IrCo2Ga (space group F-43m), (110) surface, 4.1 Å film by DFT-PBEsol -> work function φ 4.93 eV
Ir-Au-Zn compound IrAu₂Zn₅ (space group I4/mmm) by SOGGA -> calculated band gap 0.00 eV
Co2PtNiCu4 (space group P3m1) by EAM (force field) -> elastic tensor component C44 42.71 GPa, Voigt-Reuss-Hill Poisson ratio ν_VRH 0.339, v_L (polycrystal) 4.408 km s⁻¹, transverse wave speed c_T in a polycrystalline solid 2.176 km s⁻¹, θ_D from elastic constants 319.4 K
(110) ordered Mg₀.₅Cd₀.₅S₀.₅Se₀.₅ surface (space group P4/mmm), 13.6 Å film by HISS (remark: doubtful: this k-mesh is coarse for a metal) -> electron affinity 4.40 eV
Sr₂AsCl (space group R-3m) by r²SCAN-L -> hole effective mass m_h* harmonically averaged over directions 0.745 m_0
wurtzite InN (space group P6₃mc), cobalt substitutional on indium (Co_In), 1 in 18 by PBEsol+DMFT -> maximum PM-phase persistent d-shell moment 3.621 Bohr magnetons, max. d-shell μ_inst 3.672 Bohr magnetons
ordered VW₀.₅Mo₀.₅Si₄ (space group P2/m), gallium substitutional on silicon (Ga_Si) (next to 1 Mo, 5 Si, 2 V and 2 W), 1 in 16 by DFT-r2SCAN -> energy of substitution 0.85 eV
MgY3Ir2RhZn2 (space group Amm2), neutral Rh-on-Y antisite (site 1 of 2), 36-atom cell by DFT-r2SCAN -> electronic DOS in a window of about ±0.4 eV centered on the Fermi energy 0.441 states/eV per atom
Zr-V-Co compound ZrV₃Co₂ (space group Fmm2) by DFT-r2SCAN (remark: doubtful: the cell and its end members may not have kept one structure) -> energy of mixing ΔE_mix (reference states: V₂Co and Zr₂Co, both in space group I4/mcm) 73.91 meV per atom
ordered In₀.₂₅Ga₀.₇₅Se₀.₇₅S₀.₂₅, zinc substitutional on gallium (Zn_Ga) (next to 1 In, 1 S and 2 Se) in a sheet, 1 in 12 by DFT-r2SCAN -> net spin magnetization integrated over the cell 1 Bohr magnetons, maximum spin magnetic moment on a single atom 0.139 Bohr magnetons
Ge6SnSe8, neutral Sn-on-Se antisite (next to 2 Ge and 1 Sn) in a sheet, 30-atom cell by DFT-HSE06 -> ionization potential (IP) 5.16 eV
Au-Ag-In compound Au₉AgIn₂ (space group P4/mmm), neutral silver interstitial (Agᵢ), 24-atom cell by DFT-r2SCAN -> maximum displacement of a host atom from its unrelaxed position 1.068 angstrom
Pt-Cu-Al compound Pt₄Cu₂Al₉ (space group P3m1), neutral missing platinum atom (V_Pt) (site 3 of 4), 45-atom cell by BEEF-vdW -> electronic DOS in a window of about ±0.4 eV centered on the Fermi energy 0.223 states/eV per atom
ordered CdS₀.₄Se₀.₆ (space group Cm) by DFT-r2SCAN -> heat of formation -0.77 eV per atom
strontium scandium oxide Sr₃Sc₄O₉ (space group R3), lead substitutional on scandium (Pb_Sc) (site 2 of 4), 1 in 8 by r²SCAN+rVV10 (remark: doubtful: it includes the strain energy of another functional's geometry) -> energy of substitution 7.69 eV
Y3ScO6 (space group R-3), Ni substituting for Sc (site 1 of 2), 1 in 4 by r²SCAN+rVV10 -> net spin magnetization integrated over the cell 3 Bohr magnetons, maximum spin magnetic moment on a single atom 2.062 Bohr magnetons
SbSeCl (space group R-3m) by HSE06+D3 -> mean atomic volume 28.8 Å3/atom
stannite-type Cu₂HgSnSe₄, rhodium substitutional on copper (Rh_Cu), 1 in 8 by DFT-PBEsol -> energy of substitution 1.14 eV
potassium lithium zinc telluride KLiZnTe₂ (space group C2/m), (100) surface plane, 12.0 Å film by DFT-HSE06 -> calculated direct gap E_g,dir 2.374 eV
MgTiAu4, (010) film, about 9 Å thick ({001} on the underlying tetragonal axes) by DFT-PBEsol -> electronic DOS in a window of about ±0.2 eV centered on the Fermi energy 0.835 states/eV per atom
Nb₃WCN₃ (space group P3m1) by MACE-MPA-0 (machine-learned potential) -> Hill-averaged shear modulus G_H 137.3 GPa, Hill Young's modulus E_H 365.1 GPa, elastic tensor component C11 565.5 GPa, elastic tensor component C12 253.1 GPa, elastic tensor component C13 225.3 GPa, elastic tensor component C33 679.4 GPa
V-W-Mo compound V₃W₂Mo₃ (space group Immm), (100) surface plane, 6.1 Å film by DFT-PBEsol -> work function φ 4.17 eV
aluminum boride AlB₂ (space group P6/mmm), manganese substitutional on aluminum (Mn_Al), 1 in 24 by DFT-PBEsol -> electronic DOS in a window of about ±0.4 eV centered on the Fermi energy 0.140 states/eV per atom, spin polarization around the Fermi energy 4.37 %, net spin magnetization integrated over the cell 2.059 Bohr magnetons, maximum spin magnetic moment on a single atom 1.857 Bohr magnetons
MgV₂O₂F₈ (space group C2/m) by MACE-MPA-0+D3(BJ) (machine-learned potential) (remark: without LO-TO splitting) -> highest optical phonon frequency at Γ 1056 cm-1
LaVOSe₂ (space group C2/m) by SOGGA -> electronic DOS in a window of about ±0.4 eV centered on the Fermi energy 0.613 states/eV per atom, spin polarization around the Fermi energy 94.04 %, maximum spin magnetic moment on a single atom 1.921 Bohr magnetons
cesium tin mercury telluride Cs₂SnHg₂Te₄ (space group C2/m), (010) surface plane, 7.0 Å film by DFT-PBEsol -> ionization potential (IP) 3.76 eV
scandium niobium phosphide ScNbP (space group Pnma), (110) surface plane, 9.4 Å film by optPBE-vdW (remark: doubtful: it includes the strain energy of another functional's geometry) -> γ_surf 2.00 J m⁻²
Cs4Cl3Br (space group I4/mmm), neutral Cl vacancy (site 1 of 2), 32-atom cell by DFT (LDA) -> calculated maximum gap around the Fermi energy 3.840 eV, calculated ε(lowest unoccupied) − ε(highest occupied) 0.000 eV
lutetium zirconium oxide Lu₂Zr₂O₇ (space group C2/m), (110) surface plane, 16.3 Å film by HISS -> electron affinity 2.43 eV
Y3CuAl5 (space group P-62m), (10-10) surface, 6.0 Å film by r²SCAN+D3(BJ)-ATM -> γ_surf 1.58 J m⁻²
barium strontium vanadium oxide Ba₂SrV₂O₈ (space group R-3m), neutral oxygen interstitial (Oᵢ), 26-atom cell by DFT-HSE06 -> maximum displacement of a host atom from its unrelaxed position 0.173 angstrom
sodium calcium aluminum arsenide Na₃Ca₃AlAs₄ (space group P6₃mc), phosphorus substitutional on arsenic (P_As) (4-fold site), 1 in 16 by DFT-r2SCAN -> cell length a 9.384 angstrom, cell length c 7.176 angstrom, average distance from the dopant atom to the nearest neighboring atom 2.421 angstrom, ΔV/V (per-atom volumes) -0.396 %